Calculated properties

TaFeRuAl [F-43m]; r²SCAN (remark: without LO-TO splitting); highest phonon wavenumber at q = 0 (without LO–TO splitting) 325 cm⁻¹